Simulation summary

PET-MAD-S 1.6 (machine-learned potential) predicts that NbTaTe8 [P422] has a VRH shear modulus G of 19.31 GPa, an E_Hill of 47.34 GPa, a highest Γ-point phonon frequency of the simulation cell of 201.8 1/cm, a Hill-averaged Poisson ratio of 0.226, a polycrystalline longitudinal sound velocity of 2.775 km/s and a polycrystalline transverse sound velocity of 1.651 km/s.